Calculated properties

Nb$_8$Ni$_3$Ru in C2/m, -1% biaxial strain in the (001) plane | PET-OMAD-S (machine-learned potential) | lowest optical phonon at the zone centre (negative if imaginary) 60.71 cm⁻¹
wurtzite magnesium telluride | PBEsol | lowest optical phonon at the zone centre (negative if imaginary) 36.46 cm⁻¹ | mean electronic relative permittivity 5.596 | long-wavelength refractive index (mean over directions) 2.366 | birefringence (extraordinary less ordinary index) 0.026
HfZrZnAg in P4mm | PET-MAD-S 1.6 (machine-learned potential) (remark: doubtful: it relaxed to a cell whose proportions differ from the given one's by over 8%) | lowest optical phonon at the zone centre (negative if imaginary) 105.9 cm⁻¹
HfPtPdCu in I$\bar{4}$m2, +1.6% biaxial strain in the (001) plane | MACE-MPA-0 (machine-learned potential) | lowest optical phonon at the zone centre (negative if imaginary) 110.5 cm⁻¹
Ga$_3$AlAs$_2$Sb$_2$ in R3m, -2% uniaxial strain along [1-100] | MACE-MPA-0 (machine-learned potential) | lowest optical phonon at the zone centre (negative if imaginary) 40.03 cm⁻¹
CsRbAu$_2$F$_8$ in Imm2 | r²SCAN | lowest optical phonon at the zone centre (negative if imaginary) 37.77 cm⁻¹ | mean electronic relative permittivity 2.479 | long-wavelength refractive index (mean over directions) 1.574
NaAuPbSe2 in P2/c | PBEsol | lowest optical phonon at the zone centre (negative if imaginary) 39.58 cm⁻¹ | mean electronic relative permittivity 9.323 | long-wavelength refractive index (mean over directions) 3.053
TiNbWAl$_9$ in Fmm2 | PET-OMAD-S (machine-learned potential) | lowest optical phonon at the zone centre (negative if imaginary) 79.10 cm⁻¹
HfTiSi in Ima2 | HSE06 | lowest optical phonon at the zone centre (negative if imaginary) 114.4 cm⁻¹
1T-platinum(IV) sulfide in P$\bar{3}$m1, +2.25% shear strain between [1-100] and [0001] | rev-vdW-DF2 | lowest optical phonon at the zone centre (negative if imaginary) 291.8 cm⁻¹
NiCrF$_6$ in R$\bar{3}$ | HSE06 | lowest optical phonon at the zone centre (negative if imaginary) 113.1 cm⁻¹
Mg2Sc2Cu3 in R-3m | PET-MAD-S 1.6 (machine-learned potential) | lowest optical phonon at the zone centre (negative if imaginary) 86.64 cm⁻¹
SrRuTeO$_6$ in P312, -1.6% uniaxial strain along [0001] | PBEsol | lowest optical phonon at the zone centre (negative if imaginary) 130.6 cm⁻¹
HfAuAl in P6$_3$/mmc | PBEsol | lowest optical phonon at the zone centre (negative if imaginary) -74.06 cm⁻¹
TaAgCu4 in F-43m | HSE06 | lowest optical phonon at the zone centre (negative if imaginary) 89.05 cm⁻¹
HfNb$_3$C$_4$ in Cmmm | PBEsol | lowest optical phonon at the zone centre (negative if imaginary) 114.4 cm⁻¹ | electron-phonon coupling constant λ 0.670 | electrons' mean free path at 300 K 4.677 nm